Simulation summary

crystal & space group & method & formation energy [eV/atom] \\
\hline
LuWOs₂ & Pm3̄m & r2SCAN meta-GGA & 0.00 \\
Cu₂NiSnS₅ & R3m & r2SCAN meta-GGA & -0.35 \\
MnCoPtSi & F4̄3m & r2SCAN meta-GGA & -0.51 \\
La₃Pt₄Ge₄ & Immm & r2SCAN meta-GGA & -1.10 \\
KCaP & P4/nmm & HSE06 hybrid DFT & -0.87 \\
indium oxybromide (InOBr) & Pmmn & r²SCAN+rVV10 & -1.51 \\
Na₁₃Ca₂U₂P₃ & P3̄m1 & r2SCAN meta-GGA & -0.41 \\
LiCu₂AsSe₄ & I4̄ & r²SCAN+rVV10 & -0.38 \\
Tl2La2Ti3O10 & C2/m & r2SCAN meta-GGA & -3.08 \\
TlLaOSe & P3̄m1 & r2SCAN meta-GGA & -2.28 \\
Sr3CuZnP3 & R3 & r²SCAN+rVV10 & -1.01 \\
Li₂Be₉H₂₀ & I4̄ & r2SCAN meta-GGA & -0.13 \\